First-principles data

magnesium cadmium zinc selenide (Mg6CdZnSe8) [Cmmm] by HSE06@PBE -> theoretical minimum direct band gap 1.112 eV